First-principles data

We ran transition-state theory on rev-vdW-DF2//r²SCAN+rVV10 on the reaction Ru(C5H5)(CO)2* + H2 → RuH(CO)2* + CpH on amorphous SiO2 with 4.1 OH per nm², carrying the product of O-H* + RuCpEt(CO)2 → O-Ru(C5H5)(CO)2* + C2H6 (lateral cell area 1.45 nm², under 10 Pa of gas) (remark: not checked against measurements; one patch of a glass that a learned potential made; other bonds change too; the precursor's own reaction is doubtful; the slab has a lower form; with estimated vibrations) and found that its log10 of the net rate per site in s⁻¹, ignoring competing reactions (150 °C) is -17.6, its log10 of the net rate per site in s⁻¹, ignoring competing reactions (250 °C) is -13.6, its log10 of the net rate per site in s⁻¹, ignoring competing reactions (350 °C) is -10.8 and its log10 of the net rate per site in s⁻¹, ignoring competing reactions (450 °C) is -8.7.